{"compound": "SrCu2O2", "space_group": "#141", "method": "r2SCAN+rVV10", "density [g/cm³]": 5.71, "energy above competing phases [meV/atom]": 41, "cohesive energy [eV/atom]": 4.73, "measured": "density 5.54 g/cm³ (single crystal, X-ray density, X-ray diffraction)"}
{"compound": "Y9Bi2RuSe6", "space_group": "#148", "method": "r2SCAN+rVV10", "formation energy [eV/atom]": -1.61}
{"compound": "Wadsley–Roth Nb9O21(PO4)", "space_group": "#82", "system": "(110) surface", "method": "r²SCAN", "surface energy [J/m2]": 1.20}
{"compound": "Ni12Zn9Sn2Ge", "space_group": "#164", "method": "r²SCAN", "net magnetic moment [μB/atom]": 0.00}
{"compound": "Sc7B2N5H2", "space_group": "#160", "method": "r²SCAN", "bulk modulus [GPa]": 185}
{"compound": "LiBC", "space_group": "P63/mmc", "method": "r²SCAN", "formation energy [eV/atom]": -0.45}
{"compound": "B7AsO12", "space_group": "#198", "method": "HSE", "calculated band gap [eV]": 6.73}
{"compound": "Mg7Be16N15", "space_group": "#12", "method": "SCAN", "density [g/cm³]": 3.04}